Within LDA, a (110)-oriented slab of RuTi intermetallic (~9 Å thick, outermost Ru replaced by Rh) is found to have an E_vac − EF of 4.75 eV.
the fluorite-type Al2Cu (110) surface (slab thickness = 10.1 Å) was studied in PBEsol, where its E_vac − EF equals 4.56 eV.
Within PBE, the (111) surface of NaTl-type LiZn (space group Fd-3m) (10.5 Å film) is found to have an E_vac − EF of 2.69 eV.
Within PBE, the Heusler MnNi2Sn (110) surface (slab thickness = 6.4 Å) is found to have an E_vac − EF of 4.50 eV.
Within LDA, a (0001)-oriented slab of Mg3Sn intermetallic (~10 Å thick, outermost Mg replaced by Zn) is found to have an E_vac − EF of 4.52 eV.
The (001) surface plane of Ru2Al3 intermetallic (space group I4/mmm) (slab thickness = 21.4 Å) was studied in PBEsol, where its E_vac − EF equals 3.31 eV.
Within LDA, the ordered NbAs0.5P0.5 (010) surface (space group Imm2) (slab thickness = 10.1 Å) is found to have an E_vac − EF of 4.81 eV.
Within rev-vdW-DF2, the monoclinic NbTe2 (010) surface (space group C2/m) (slab thickness = 7.2 Å) is found to have an E_vac − EF of 5.04 eV.
the rhombohedral Bi (0001) surface (slab thickness = 15.3 Å) was studied in LDA, where its E_vac − EF equals 4.34 eV. In experiments on Bi (rhombohedral, R-3m), the work function is 4.4 eV (photoelectric).
the rock salt HfN (001) surface (space group Fm-3m) (slab thickness = 11.2 Å) was studied in PBEsol, where its E_vac − EF equals 2.34 eV. As measured, HfN (Fm-3m) has a work function of 3.7 eV.
the α-ThSi2-type Si2Sr (110) surface (slab thickness = 10.9 Å) was studied in r²SCAN+D4, where its E_vac − EF equals 3.34 eV.
Within PBE, the (010) surface plane of PtNiGe2 (platinum nickel germanide) (space group P21/m) (slab thickness = 3.6 Å) is found to have an E_vac − EF of 4.88 eV.